First-principles data

Within PET-OMAD-S+D3(BJ) (machine-learned potential), Sc3In3HfSe8 (R-3m, No. 166) is found to have a G_VRH of 29.79 GPa, a modulus of elasticity (Hill average) of 72.05 GPa, an elastic stiffness c11 of 84.95 GPa, an elastic stiffness c12 of 18.38 GPa, an elastic stiffness c13 of 22.64 GPa and an elastic stiffness c33 of 74.88 GPa.